Relaxed structures from a DFT study of these cases:
- a 2-atom Mn cluster on bare RuAl(110)
- a single Mn adatom on bare RuAl(110)
- a 3-atom Mn cluster on bare RuAl(110)
- a 4-atom Mn cluster on bare RuAl(110)
- a 5-atom Mn cluster on bare RuAl(110)
- a 6-atom Mn cluster on bare RuAl(110)

They can include metastable forms and reference structures, such as a clean host or a free molecule. Learned potentials proposed many of the starting structures, and made any amorphous part.

A slab (Al32Mn5Ru32, net moment 3.2 μB), relaxed in PBEsol with the first 32 atoms held:
69
Lattice="11.9071 0 0 -5.9535 8.4196 0 0 0 24.8" pbc="T T F"
Al 1.488 0 2
Al 4.465 0 2
Al 7.442 0 2
Al 10.419 0 2
Ru 0 2.105 2
Ru 2.977 2.105 2
Ru 5.954 2.105 2
Ru 8.93 2.105 2
Al -1.488 4.21 2
Al 1.488 4.21 2
Al 4.465 4.21 2
Al 7.442 4.21 2
Ru -2.977 6.315 2
Ru 0 6.315 2
Ru 2.977 6.315 2
Ru 5.954 6.315 2
Ru 0 0 4.105
Ru 2.977 0 4.105
Ru 5.954 0 4.105
Ru 8.93 0 4.105
Al -1.488 2.105 4.105
Al 1.488 2.105 4.105
Al 4.465 2.105 4.105
Al 7.442 2.105 4.105
Ru -2.977 4.21 4.105
Ru 0 4.21 4.105
Ru 2.977 4.21 4.105
Ru 5.954 4.21 4.105
Al -4.465 6.315 4.105
Al -1.488 6.315 4.105
Al 1.488 6.315 4.105
Al 4.465 6.315 4.105
Ru 0.018 2.105 6.178
Ru 2.994 2.105 6.157
Ru 5.936 2.105 6.157
Ru 8.913 2.105 6.179
Al -1.489 4.213 6.216
Al 1.509 4.218 6.179
Al 4.465 4.218 6.188
Al 7.422 4.218 6.18
Ru -2.972 6.303 6.213
Ru -0.004 6.303 6.214
Ru 2.981 6.326 6.213
Ru 5.949 6.326 6.213
Al -4.445 8.412 6.18
Al -1.488 8.412 6.188
Al 1.468 8.412 6.18
Al 4.465 8.416 6.216
Al -1.486 2.105 8.137
Al 1.606 2.105 8.224
Al 7.323 2.105 8.226
Al 4.465 2.105 8.286
Ru 2.998 4.236 8.278
Ru 5.932 4.236 8.278
Al -4.465 6.314 8.339
Al -1.489 6.268 8.334
Al 1.489 6.316 8.339
Al 4.465 6.362 8.334
Ru -2.956 8.394 8.279
Ru -0.022 8.393 8.278
Ru 0.059 0.049 8.367
Ru 8.871 0.05 8.367
Ru 0.06 4.162 8.366
Ru 8.872 4.16 8.367
Mn 10.418 0.214 10.229
Mn -1.485 3.991 10.227
Mn 0.024 2.101 10.259
Mn 8.912 2.107 10.254
Mn 10.413 2.106 12.129

A slab (Al32Mn5Ru32, net moment 13.8 μB), relaxed in r2SCAN+rVV10 with the first 32 atoms held:
69
Lattice="11.9071 0 0 -5.9535 8.4196 0 0 0 24.8" pbc="T T F"
Al 1.488 0 2
Al 4.465 0 2
Al 7.442 0 2
Al 10.419 0 2
Ru 0 2.105 2
Ru 2.977 2.105 2
Ru 5.954 2.105 2
Ru 8.93 2.105 2
Al -1.488 4.21 2
Al 1.488 4.21 2
Al 4.465 4.21 2
Al 7.442 4.21 2
Ru -2.977 6.315 2
Ru 0 6.315 2
Ru 2.977 6.315 2
Ru 5.954 6.315 2
Ru 0 0 4.105
Ru 2.977 0 4.105
Ru 5.954 0 4.105
Ru 8.93 0 4.105
Al -1.488 2.105 4.105
Al 1.488 2.105 4.105
Al 4.465 2.105 4.105
Al 7.442 2.105 4.105
Ru -2.977 4.21 4.105
Ru 0 4.21 4.105
Ru 2.977 4.21 4.105
Ru 5.954 4.21 4.105
Al -4.465 6.315 4.105
Al -1.488 6.315 4.105
Al 1.488 6.315 4.105
Al 4.465 6.315 4.105
Al 1.479 0.005 6.195
Al 4.475 0.006 6.195
Ru -0.025 2.105 6.199
Ru 2.977 2.105 6.241
Ru 5.978 2.105 6.199
Ru 8.93 2.105 6.188
Al -1.513 4.215 6.158
Al 1.479 4.205 6.195
Al 4.475 4.205 6.195
Al 7.467 4.215 6.158
Ru -2.977 6.333 6.213
Ru 0 6.315 6.216
Ru 2.977 6.297 6.213
Ru 5.954 6.315 6.216
Al 1.513 8.414 6.158
Al 4.44 8.414 6.158
Al 1.368 2.105 8.252
Al 4.586 2.105 8.252
Al 7.473 2.106 8.321
Al 10.387 2.104 8.321
Ru -2.976 4.214 8.28
Ru -0.086 4.236 8.3
Ru 6.038 4.237 8.3
Al -4.446 6.343 8.318
Al -1.507 6.344 8.318
Al 1.507 6.286 8.318
Al 4.446 6.287 8.318
Ru 0.086 8.394 8.3
Ru 2.976 8.416 8.28
Ru 5.869 8.393 8.3
Ru 2.977 0.049 8.402
Ru 2.977 4.161 8.402
Mn 1.347 0.053 10.307
Mn 4.607 0.053 10.307
Mn 1.346 4.157 10.307
Mn 4.607 4.157 10.307
Mn 2.977 2.105 10.371

A slab (Al32Mn5Ru32, net moment 11.8 μB), relaxed in RPBE with the first 32 atoms held:
69
Lattice="11.9071 0 0 -5.9535 8.4196 0 0 0 24.8" pbc="T T F"
Al 1.488 0 2
Al 4.465 0 2
Al 7.442 0 2
Al 10.419 0 2
Ru 0 2.105 2
Ru 2.977 2.105 2
Ru 5.954 2.105 2
Ru 8.93 2.105 2
Al -1.488 4.21 2
Al 1.488 4.21 2
Al 4.465 4.21 2
Al 7.442 4.21 2
Ru -2.977 6.315 2
Ru 0 6.315 2
Ru 2.977 6.315 2
Ru 5.954 6.315 2
Ru 0 0 4.105
Ru 2.977 0 4.105
Ru 5.954 0 4.105
Ru 8.93 0 4.105
Al -1.488 2.105 4.105
Al 1.488 2.105 4.105
Al 4.465 2.105 4.105
Al 7.442 2.105 4.105
Ru -2.977 4.21 4.105
Ru 0 4.21 4.105
Ru 2.977 4.21 4.105
Ru 5.954 4.21 4.105
Al -4.465 6.315 4.105
Al -1.488 6.315 4.105
Al 1.488 6.315 4.105
Al 4.465 6.315 4.105
Al 1.476 0.005 6.246
Al 4.478 0.005 6.246
Ru -0.025 2.105 6.246
Ru 5.979 2.105 6.246
Ru 8.93 2.105 6.236
Al -1.51 4.218 6.212
Al 1.476 4.205 6.246
Al 4.477 4.205 6.246
Al 7.464 4.218 6.213
Al 1.511 8.412 6.213
Al 4.443 8.412 6.213
Ru 2.977 2.105 6.288
Ru -2.977 6.339 6.266
Ru 0 6.315 6.271
Ru 2.977 6.291 6.266
Ru 5.954 6.315 6.271
Al 1.369 2.105 8.347
Al 4.585 2.105 8.346
Al 7.471 2.106 8.439
Al 10.389 2.104 8.439
Ru -2.976 4.215 8.372
Ru -0.074 4.236 8.411
Ru 6.027 4.237 8.411
Al -4.445 6.341 8.446
Al -1.508 6.342 8.446
Al 1.508 6.288 8.445
Al 4.445 6.289 8.446
Ru 0.074 8.393 8.411
Ru 2.976 8.415 8.372
Ru 5.881 8.393 8.411
Ru 2.977 0.047 8.508
Ru 2.977 4.163 8.508
Mn 1.362 0.14 10.432
Mn 4.592 0.14 10.432
Mn 1.362 4.07 10.432
Mn 4.592 4.07 10.432
Mn 2.977 2.105 10.461

A slab (Al32Mn5Ru32, net moment 15.3 μB), relaxed in r2SCAN+rVV10 with the first 32 atoms held:
69
Lattice="11.9071 0 0 -5.9535 8.4196 0 0 0 24.8" pbc="T T F"
Al 1.488 0 2
Al 4.465 0 2
Al 7.442 0 2
Al 10.419 0 2
Ru 0 2.105 2
Ru 2.977 2.105 2
Ru 5.954 2.105 2
Ru 8.93 2.105 2
Al -1.488 4.21 2
Al 1.488 4.21 2
Al 4.465 4.21 2
Al 7.442 4.21 2
Ru -2.977 6.315 2
Ru 0 6.315 2
Ru 2.977 6.315 2
Ru 5.954 6.315 2
Ru 0 0 4.105
Ru 2.977 0 4.105
Ru 5.954 0 4.105
Ru 8.93 0 4.105
Al -1.488 2.105 4.105
Al 1.488 2.105 4.105
Al 4.465 2.105 4.105
Al 7.442 2.105 4.105
Ru -2.977 4.21 4.105
Ru 0 4.21 4.105
Ru 2.977 4.21 4.105
Ru 5.954 4.21 4.105
Al -4.465 6.315 4.105
Al -1.488 6.315 4.105
Al 1.488 6.315 4.105
Al 4.465 6.315 4.105
Al 4.442 8.415 6.149
Al 1.495 0.004 6.212
Ru -0.027 2.107 6.187
Ru 2.975 2.105 6.218
Ru 5.984 2.098 6.174
Ru 8.931 2.103 6.185
Al -1.508 4.219 6.164
Al 1.477 4.21 6.198
Al 4.486 4.205 6.198
Al 7.458 4.211 6.158
Ru -2.981 6.321 6.213
Ru 0 6.318 6.217
Ru 2.98 6.302 6.218
Ru 5.96 6.317 6.222
Al -1.482 8.418 6.194
Al 1.493 8.411 6.195
Al 1.355 2.111 8.217
Al 4.611 2.12 8.203
Al 7.47 2.069 8.294
Al 10.392 2.133 8.31
Ru 6.061 4.225 8.335
Ru 8.907 4.219 8.282
Ru -0.073 4.258 8.323
Al 1.509 6.303 8.316
Al 4.464 6.253 8.323
Al -4.437 6.378 8.327
Al -1.536 6.35 8.337
Ru 0.018 8.388 8.305
Ru 3.012 8.41 8.286
Ru 5.854 8.399 8.299
Ru 3.002 0.105 8.411
Ru 2.982 4.144 8.367
Mn 3.037 1.98 10.204
Mn 1.284 0.071 10.323
Mn 1.398 4.099 10.321
Mn 4.572 4.083 10.329
Mn 2.233 2.17 12.456

A slab (Al32Mn5Ru32, net moment 13.4 μB), relaxed in RPBE with the first 32 atoms held:
69
Lattice="11.9071 0 0 -5.9535 8.4196 0 0 0 24.8" pbc="T T F"
Al 1.488 0 2
Al 4.465 0 2
Al 7.442 0 2
Al 10.419 0 2
Ru 0 2.105 2
Ru 2.977 2.105 2
Ru 5.954 2.105 2
Ru 8.93 2.105 2
Al -1.488 4.21 2
Al 1.488 4.21 2
Al 4.465 4.21 2
Al 7.442 4.21 2
Ru -2.977 6.315 2
Ru 0 6.315 2
Ru 2.977 6.315 2
Ru 5.954 6.315 2
Ru 0 0 4.105
Ru 2.977 0 4.105
Ru 5.954 0 4.105
Ru 8.93 0 4.105
Al -1.488 2.105 4.105
Al 1.488 2.105 4.105
Al 4.465 2.105 4.105
Al 7.442 2.105 4.105
Ru -2.977 4.21 4.105
Ru 0 4.21 4.105
Ru 2.977 4.21 4.105
Ru 5.954 4.21 4.105
Al -4.465 6.315 4.105
Al -1.488 6.315 4.105
Al 1.488 6.315 4.105
Al 4.465 6.315 4.105
Ru -0.027 2.105 6.231
Ru 5.983 2.1 6.221
Ru 8.932 2.103 6.23
Al -1.506 4.219 6.218
Al 1.476 4.21 6.247
Al 7.456 4.211 6.214
Al -1.485 8.418 6.246
Al 1.497 8.41 6.248
Al 4.447 8.411 6.208
Al 1.493 0.004 6.27
Ru 2.975 2.108 6.268
Al 4.485 4.205 6.253
Ru -2.984 6.324 6.264
Ru 0 6.316 6.264
Ru 2.981 6.295 6.269
Ru 5.96 6.316 6.281
Al 1.35 2.111 8.307
Al 4.611 2.112 8.307
Al 7.471 2.072 8.407
Al 10.394 2.132 8.421
Ru 6.046 4.226 8.446
Ru 8.909 4.221 8.373
Ru -0.061 4.259 8.426
Al 1.513 6.307 8.439
Ru 0.018 8.383 8.39
Ru 3.016 8.412 8.377
Ru 5.87 8.395 8.421
Ru 2.999 0.095 8.521
Ru 2.976 4.154 8.486
Al -1.536 6.346 8.452
Al 4.46 6.259 8.454
Al -4.435 6.374 8.467
Mn 2.996 2.041 10.273
Mn 1.322 0.195 10.447
Mn 1.383 4.013 10.445
Mn 4.575 4.001 10.46
Mn 2.757 2.206 12.523

A slab (Al32Mn6Ru32, net moment 7.3 μB), relaxed in PBEsol with the first 32 atoms held:
70
Lattice="11.9071 0 0 -5.9535 8.4196 0 0 0 24.8" pbc="T T F"
Al 1.488 0 2
Al 4.465 0 2
Al 7.442 0 2
Al 10.419 0 2
Ru 0 2.105 2
Ru 2.977 2.105 2
Ru 5.954 2.105 2
Ru 8.93 2.105 2
Al -1.488 4.21 2
Al 1.488 4.21 2
Al 4.465 4.21 2
Al 7.442 4.21 2
Ru -2.977 6.315 2
Ru 0 6.315 2
Ru 2.977 6.315 2
Ru 5.954 6.315 2
Ru 0 0 4.105
Ru 2.977 0 4.105
Ru 5.954 0 4.105
Ru 8.93 0 4.105
Al -1.488 2.105 4.105
Al 1.488 2.105 4.105
Al 4.465 2.105 4.105
Al 7.442 2.105 4.105
Ru -2.977 4.21 4.105
Ru 0 4.21 4.105
Ru 2.977 4.21 4.105
Ru 5.954 4.21 4.105
Al -4.465 6.315 4.105
Al -1.488 6.315 4.105
Al 1.488 6.315 4.105
Al 4.465 6.315 4.105
Al 1.464 0.004 6.179
Al 4.493 0.002 6.192
Al 7.464 0.005 6.192
Al 10.398 0.013 6.163
Ru 0.009 2.115 6.227
Ru 2.973 2.081 6.226
Ru 5.963 2.095 6.227
Ru 8.928 2.128 6.226
Al -1.464 4.208 6.192
Al 1.51 4.205 6.191
Al 4.445 4.196 6.165
Al 7.418 4.206 6.179
Ru -2.999 6.316 6.191
Ru 0.029 6.314 6.178
Ru 2.994 6.315 6.166
Ru 5.932 6.315 6.187
Al -1.482 6.316 8.121
Al 1.601 6.314 8.248
Al 7.335 6.317 8.234
Ru 8.966 0.015 8.28
Ru 11.852 0.024 8.308
Al -1.478 2.138 8.335
Al 4.48 2.074 8.334
Ru 3.009 4.191 8.28
Ru 5.904 4.189 8.309
Ru 8.905 4.218 8.347
Al 4.455 6.312 8.323
Ru -3.003 8.416 8.346
Al 1.478 2.127 8.371
Al 7.435 2.083 8.368
Ru 0.044 4.26 8.398
Ru 0.044 8.368 8.4
Mn 7.377 4.453 10.213
Mn -2.9 6.316 10.229
Mn -0.059 6.312 10.23
Mn -4.528 8.187 10.21
Mn -1.536 4.309 10.264
Mn -1.533 8.316 10.264

A slab (Al32Mn6Ru32, net moment 17.5 μB), relaxed in PBEsol with the first 32 atoms held:
70
Lattice="11.9071 0 0 -5.9535 8.4196 0 0 0 24.8" pbc="T T F"
Al 1.488 0 2
Al 4.465 0 2
Al 7.442 0 2
Al 10.419 0 2
Ru 0 2.105 2
Ru 2.977 2.105 2
Ru 5.954 2.105 2
Ru 8.93 2.105 2
Al -1.488 4.21 2
Al 1.488 4.21 2
Al 4.465 4.21 2
Al 7.442 4.21 2
Ru -2.977 6.315 2
Ru 0 6.315 2
Ru 2.977 6.315 2
Ru 5.954 6.315 2
Ru 0 0 4.105
Ru 2.977 0 4.105
Ru 5.954 0 4.105
Ru 8.93 0 4.105
Al -1.488 2.105 4.105
Al 1.488 2.105 4.105
Al 4.465 2.105 4.105
Al 7.442 2.105 4.105
Ru -2.977 4.21 4.105
Ru 0 4.21 4.105
Ru 2.977 4.21 4.105
Ru 5.954 4.21 4.105
Al -4.465 6.315 4.105
Al -1.488 6.315 4.105
Al 1.488 6.315 4.105
Al 4.465 6.315 4.105
Al 1.512 0.01 6.164
Al 4.441 0.009 6.163
Al 7.425 0 6.182
Al 10.437 0 6.182
Ru 0 2.105 6.237
Ru 2.978 2.126 6.225
Ru 5.954 2.105 6.236
Ru 8.929 2.084 6.225
Al -1.512 4.2 6.164
Al 1.47 4.21 6.181
Al 4.482 4.211 6.182
Al 7.466 4.202 6.163
Ru -2.977 6.315 6.184
Ru -0.037 6.316 6.177
Ru 2.977 6.315 6.211
Ru 5.991 6.314 6.177
Al 1.347 6.317 8.185
Al 4.606 6.313 8.185
Ru 0.058 0.025 8.317
Ru 2.978 0.005 8.266
Ru 5.893 0.029 8.315
Ru -0.058 4.185 8.317
Ru 2.976 4.239 8.345
Ru 6.015 4.181 8.315
Ru 8.93 4.205 8.266
Al -4.436 6.314 8.331
Al -1.517 6.315 8.331
Ru 2.978 8.391 8.345
Al 1.508 2.128 8.38
Al 4.444 2.13 8.384
Al 7.463 2.08 8.384
Al 10.4 2.082 8.38
Mn 2.977 6.315 10.037
Mn 1.402 4.544 10.227
Mn 4.548 4.537 10.226
Mn 1.406 8.093 10.226
Mn 4.551 8.086 10.227
Mn 2.977 6.315 12.148

A slab (Al32Mn6Ru32, net moment 1.6 μB), relaxed in PBEsol with the first 32 atoms held:
70
Lattice="11.9071 0 0 -5.9535 8.4196 0 0 0 24.8" pbc="T T F"
Al 1.488 0 2
Al 4.465 0 2
Al 7.442 0 2
Al 10.419 0 2
Ru 0 2.105 2
Ru 2.977 2.105 2
Ru 5.954 2.105 2
Ru 8.93 2.105 2
Al -1.488 4.21 2
Al 1.488 4.21 2
Al 4.465 4.21 2
Al 7.442 4.21 2
Ru -2.977 6.315 2
Ru 0 6.315 2
Ru 2.977 6.315 2
Ru 5.954 6.315 2
Ru 0 0 4.105
Ru 2.977 0 4.105
Ru 5.954 0 4.105
Ru 8.93 0 4.105
Al -1.488 2.105 4.105
Al 1.488 2.105 4.105
Al 4.465 2.105 4.105
Al 7.442 2.105 4.105
Ru -2.977 4.21 4.105
Ru 0 4.21 4.105
Ru 2.977 4.21 4.105
Ru 5.954 4.21 4.105
Al -4.465 6.315 4.105
Al -1.488 6.315 4.105
Al 1.488 6.315 4.105
Al 4.465 6.315 4.105
Al 4.467 4.219 6.13
Al 4.464 0.007 6.211
Ru -0.021 2.09 6.177
Ru 2.951 2.122 6.176
Ru 5.979 2.121 6.177
Ru 8.951 2.09 6.177
Al -1.489 4.207 6.183
Al 1.433 4.213 6.179
Al 7.497 4.213 6.181
Ru -2.967 6.315 6.22
Ru -0.009 6.316 6.219
Ru 2.964 6.306 6.23
Ru 5.967 6.306 6.23
Al -4.456 8.413 6.197
Al 1.48 8.414 6.196
Al 4.466 8.4 6.193
Al 4.462 2.131 8.128
Al 1.399 2.103 8.223
Al 7.534 2.101 8.227
Al 10.419 2.068 8.331
Ru 2.964 4.242 8.26
Ru 5.965 4.236 8.263
Ru 2.97 8.39 8.269
Ru 5.962 8.392 8.27
Ru 2.958 0.074 8.372
Ru 5.973 0.075 8.37
Ru -2.927 4.209 8.369
Ru -0.049 4.213 8.366
Al -4.409 6.321 8.364
Al 1.431 6.323 8.365
Al 4.469 6.336 8.355
Al -1.49 6.373 8.372
Mn 4.462 3.933 10.106
Mn 3.054 1.724 10.212
Mn 5.87 1.735 10.208
Mn 1.648 3.841 10.237
Mn 7.287 3.846 10.239
Mn 4.457 2.705 11.978

A slab (Al32Mn6Ru32, net moment 7.6 μB), relaxed in PBEsol with the first 32 atoms held:
70
Lattice="11.9071 0 0 -5.9535 8.4196 0 0 0 24.8" pbc="T T F"
Al 1.488 0 2
Al 4.465 0 2
Al 7.442 0 2
Al 10.419 0 2
Ru 0 2.105 2
Ru 2.977 2.105 2
Ru 5.954 2.105 2
Ru 8.93 2.105 2
Al -1.488 4.21 2
Al 1.488 4.21 2
Al 4.465 4.21 2
Al 7.442 4.21 2
Ru -2.977 6.315 2
Ru 0 6.315 2
Ru 2.977 6.315 2
Ru 5.954 6.315 2
Ru 0 0 4.105
Ru 2.977 0 4.105
Ru 5.954 0 4.105
Ru 8.93 0 4.105
Al -1.488 2.105 4.105
Al 1.488 2.105 4.105
Al 4.465 2.105 4.105
Al 7.442 2.105 4.105
Ru -2.977 4.21 4.105
Ru 0 4.21 4.105
Ru 2.977 4.21 4.105
Ru 5.954 4.21 4.105
Al -4.465 6.315 4.105
Al -1.488 6.315 4.105
Al 1.488 6.315 4.105
Al 4.465 6.315 4.105
Al 4.454 0.006 6.143
Al 1.524 0.01 6.184
Ru 0.003 2.098 6.236
Ru 2.983 2.13 6.228
Ru 5.954 2.104 6.229
Ru 8.922 2.084 6.214
Al -1.514 4.196 6.165
Al 1.47 4.211 6.175
Al 4.488 4.217 6.177
Al 7.463 4.202 6.16
Ru -2.974 6.312 6.193
Ru -0.03 6.311 6.186
Ru 2.972 6.312 6.214
Ru 5.988 6.324 6.193
Al 1.471 8.416 6.193
Al 4.463 8.418 6.166
Al 1.362 6.326 8.213
Al 4.577 6.315 8.207
Ru 0.024 0.035 8.31
Ru 5.865 0.018 8.307
Ru -0.052 4.183 8.298
Ru 6.019 4.186 8.304
Ru 8.914 4.192 8.264
Ru 2.977 4.258 8.343
Al -4.434 6.315 8.32
Al -1.509 6.279 8.347
Ru -2.91 8.414 8.306
Al 1.528 2.126 8.35
Al 4.451 2.146 8.377
Al 7.448 2.066 8.361
Al 10.385 2.098 8.354
Ru 2.984 8.384 8.357
Mn 1.5 0.01 10.216
Mn 1.42 4.458 10.194
Mn 4.537 4.486 10.196
Mn 2.968 6.307 10.195
Mn 1.427 8.157 10.209
Mn 4.549 8.128 10.275

A slab (Al32Mn6Ru32, net moment 7 μB), relaxed in PBEsol with the first 32 atoms held:
70
Lattice="11.9071 0 0 -5.9535 8.4196 0 0 0 24.8" pbc="T T F"
Al 1.488 0 2
Al 4.465 0 2
Al 7.442 0 2
Al 10.419 0 2
Ru 0 2.105 2
Ru 2.977 2.105 2
Ru 5.954 2.105 2
Ru 8.93 2.105 2
Al -1.488 4.21 2
Al 1.488 4.21 2
Al 4.465 4.21 2
Al 7.442 4.21 2
Ru -2.977 6.315 2
Ru 0 6.315 2
Ru 2.977 6.315 2
Ru 5.954 6.315 2
Ru 0 0 4.105
Ru 2.977 0 4.105
Ru 5.954 0 4.105
Ru 8.93 0 4.105
Al -1.488 2.105 4.105
Al 1.488 2.105 4.105
Al 4.465 2.105 4.105
Al 7.442 2.105 4.105
Ru -2.977 4.21 4.105
Ru 0 4.21 4.105
Ru 2.977 4.21 4.105
Ru 5.954 4.21 4.105
Al -4.465 6.315 4.105
Al -1.488 6.315 4.105
Al 1.488 6.315 4.105
Al 4.465 6.315 4.105
Ru 0.029 2.105 6.177
Ru 2.995 2.105 6.161
Ru 5.931 2.105 6.183
Ru 8.909 2.105 6.191
Al -1.461 4.212 6.191
Al 1.512 4.215 6.192
Al 4.444 4.224 6.166
Al 7.416 4.214 6.178
Ru -2.98 6.291 6.224
Ru 0.01 6.304 6.227
Ru 2.973 6.339 6.224
Ru 5.963 6.325 6.227
Al -4.442 8.414 6.192
Al -1.51 8.406 6.166
Al 1.463 8.416 6.178
Al 4.493 8.418 6.191
Al -1.477 2.105 8.116
Al 1.605 2.106 8.239
Al 7.332 2.105 8.218
Ru 8.905 0.007 8.348
Al 4.454 2.104 8.314
Ru 3.013 4.228 8.285
Ru 5.897 4.233 8.312
Ru 8.905 4.203 8.348
Al -1.477 6.282 8.334
Al 4.477 6.348 8.334
Ru -2.942 8.401 8.285
Ru -0.055 8.396 8.312
Ru 0.048 0.051 8.403
Ru 0.047 4.16 8.402
Al -4.472 6.335 8.366
Al 1.483 6.294 8.367
Mn 7.375 0.267 10.207
Mn -0.041 2.105 10.221
Mn 8.986 2.106 10.215
Mn 7.375 3.945 10.206
Mn 10.364 0.128 10.256
Mn -1.543 4.084 10.256

A slab (Al32Mn6Ru32, net moment 17.7 μB), relaxed in PBEsol with the first 32 atoms held:
70
Lattice="11.9071 0 0 -5.9535 8.4196 0 0 0 24.8" pbc="T T F"
Al 1.488 0 2
Al 4.465 0 2
Al 7.442 0 2
Al 10.419 0 2
Ru 0 2.105 2
Ru 2.977 2.105 2
Ru 5.954 2.105 2
Ru 8.93 2.105 2
Al -1.488 4.21 2
Al 1.488 4.21 2
Al 4.465 4.21 2
Al 7.442 4.21 2
Ru -2.977 6.315 2
Ru 0 6.315 2
Ru 2.977 6.315 2
Ru 5.954 6.315 2
Ru 0 0 4.105
Ru 2.977 0 4.105
Ru 5.954 0 4.105
Ru 8.93 0 4.105
Al -1.488 2.105 4.105
Al 1.488 2.105 4.105
Al 4.465 2.105 4.105
Al 7.442 2.105 4.105
Ru -2.977 4.21 4.105
Ru 0 4.21 4.105
Ru 2.977 4.21 4.105
Ru 5.954 4.21 4.105
Al -4.465 6.315 4.105
Al -1.488 6.315 4.105
Al 1.488 6.315 4.105
Al 4.465 6.315 4.105
Al 1.513 0.009 6.164
Al 4.441 0.008 6.163
Al 7.426 0 6.182
Al 10.435 -0.001 6.182
Ru 0 2.105 6.237
Ru 2.977 2.124 6.222
Ru 5.954 2.105 6.237
Ru 8.931 2.086 6.222
Al -1.513 4.201 6.164
Al 1.472 4.21 6.182
Al 4.482 4.21 6.182
Al 7.467 4.202 6.164
Ru -2.977 6.315 6.18
Ru -0.038 6.315 6.176
Ru 2.977 6.315 6.212
Ru 5.991 6.315 6.176
Al 1.347 6.315 8.182
Al 4.606 6.314 8.182
Ru 0.062 0.028 8.315
Ru 2.977 0.005 8.269
Ru 5.891 0.029 8.315
Ru -0.062 4.182 8.315
Ru 2.977 4.241 8.349
Ru 6.016 4.181 8.315
Ru 8.93 4.205 8.269
Al -4.436 6.315 8.324
Al -1.517 6.314 8.324
Ru 2.977 8.388 8.349
Al 1.51 2.129 8.38
Al 4.443 2.13 8.38
Al 7.465 2.08 8.38
Al 10.397 2.081 8.38
Mn 2.977 6.315 10.04
Mn 1.4 4.54 10.223
Mn 4.553 4.538 10.223
Mn 1.401 8.091 10.223
Mn 4.554 8.089 10.223
Mn 2.977 6.315 12.157

A slab (Al32Mn6Ru32, net moment 9.9 μB), relaxed in r2SCAN+rVV10 with the first 32 atoms held:
70
Lattice="11.9071 0 0 -5.9535 8.4196 0 0 0 24.8" pbc="T T F"
Al 1.488 0 2
Al 4.465 0 2
Al 7.442 0 2
Al 10.419 0 2
Ru 0 2.105 2
Ru 2.977 2.105 2
Ru 5.954 2.105 2
Ru 8.93 2.105 2
Al -1.488 4.21 2
Al 1.488 4.21 2
Al 4.465 4.21 2
Al 7.442 4.21 2
Ru -2.977 6.315 2
Ru 0 6.315 2
Ru 2.977 6.315 2
Ru 5.954 6.315 2
Ru 0 0 4.105
Ru 2.977 0 4.105
Ru 5.954 0 4.105
Ru 8.93 0 4.105
Al -1.488 2.105 4.105
Al 1.488 2.105 4.105
Al 4.465 2.105 4.105
Al 7.442 2.105 4.105
Ru -2.977 4.21 4.105
Ru 0 4.21 4.105
Ru 2.977 4.21 4.105
Ru 5.954 4.21 4.105
Al -4.465 6.315 4.105
Al -1.488 6.315 4.105
Al 1.488 6.315 4.105
Al 4.465 6.315 4.105
Al 4.458 0.003 6.131
Al 1.513 0.009 6.193
Ru 0 2.103 6.218
Ru 2.985 2.126 6.212
Ru 5.956 2.106 6.21
Ru 8.921 2.084 6.205
Al -1.516 4.199 6.16
Al 1.484 4.214 6.191
Al 4.477 4.222 6.198
Al 7.463 4.207 6.153
Ru -2.975 6.312 6.192
Ru -0.021 6.308 6.197
Ru 2.973 6.316 6.24
Ru 5.977 6.323 6.206
Al 1.474 8.412 6.207
Al 4.465 8.417 6.198
Ru 0.035 0.036 8.349
Ru 3.08 0 8.299
Ru 5.833 0.018 8.304
Al 1.535 2.118 8.285
Al 7.441 2.061 8.31
Al 10.376 2.085 8.306
Al 4.458 2.173 8.318
Ru -0.072 4.17 8.29
Ru 6.051 4.196 8.298
Ru 8.907 4.193 8.277
Al -4.423 6.34 8.302
Al -1.512 6.264 8.33
Al 1.355 6.322 8.259
Al 4.574 6.316 8.259
Ru 2.97 4.277 8.399
Ru 2.967 8.368 8.402
Mn 1.575 0.065 10.293
Mn 1.345 4.196 10.299
Mn 4.614 4.256 10.296
Mn 1.351 8.392 10.299
Mn 2.954 6.303 10.384
Mn 4.551 8.399 10.372

A slab (Al32Mn6Ru32, net moment 7.8 μB), relaxed in RPBE with the first 32 atoms held:
70
Lattice="11.9071 0 0 -5.9535 8.4196 0 0 0 24.8" pbc="T T F"
Al 1.488 0 2
Al 4.465 0 2
Al 7.442 0 2
Al 10.419 0 2
Ru 0 2.105 2
Ru 2.977 2.105 2
Ru 5.954 2.105 2
Ru 8.93 2.105 2
Al -1.488 4.21 2
Al 1.488 4.21 2
Al 4.465 4.21 2
Al 7.442 4.21 2
Ru -2.977 6.315 2
Ru 0 6.315 2
Ru 2.977 6.315 2
Ru 5.954 6.315 2
Ru 0 0 4.105
Ru 2.977 0 4.105
Ru 5.954 0 4.105
Ru 8.93 0 4.105
Al -1.488 2.105 4.105
Al 1.488 2.105 4.105
Al 4.465 2.105 4.105
Al 7.442 2.105 4.105
Ru -2.977 4.21 4.105
Ru 0 4.21 4.105
Ru 2.977 4.21 4.105
Ru 5.954 4.21 4.105
Al -4.465 6.315 4.105
Al -1.488 6.315 4.105
Al 1.488 6.315 4.105
Al 4.465 6.315 4.105
Al 1.515 0.009 6.243
Al 4.456 0.004 6.191
Al -1.511 4.197 6.214
Al 1.478 4.212 6.242
Al 4.481 4.22 6.246
Al 7.46 4.203 6.208
Ru -2.975 6.313 6.243
Ru -0.021 6.31 6.246
Al 4.464 8.416 6.241
Ru 0 2.098 6.275
Ru 2.984 2.129 6.27
Ru 5.955 2.106 6.268
Ru 8.923 2.082 6.259
Ru 2.972 6.313 6.285
Ru 5.979 6.324 6.255
Al 1.475 8.413 6.257
Ru 3.052 0 8.415
Ru 5.856 0.019 8.412
Al 1.528 2.124 8.414
Al 7.445 2.065 8.438
Al 10.381 2.089 8.433
Ru -0.061 4.176 8.405
Ru 6.033 4.192 8.411
Ru 8.912 4.195 8.368
Al -4.428 6.33 8.422
Al 1.362 6.321 8.354
Al 4.573 6.316 8.35
Ru 0.034 0.036 8.453
Al 4.457 2.157 8.452
Ru 2.974 4.269 8.501
Al -1.511 6.277 8.452
Ru 2.972 8.374 8.508
Mn 1.54 0.057 10.426
Mn 1.369 4.287 10.424
Mn 4.594 4.342 10.42
Mn 1.371 8.303 10.426
Mn 2.961 6.306 10.465
Mn 4.564 8.294 10.505
